With r2SCAN+rVV10, we obtain for one Ta atom on a free-standing 1H-WSe₂ sheet with an O impurity on one Se site of the upper surface (at the minimum-energy position) (remark: a lower state that displaces an atom of the sheet isn't counted) a shortest Ta-Se distance of 2.51 Å.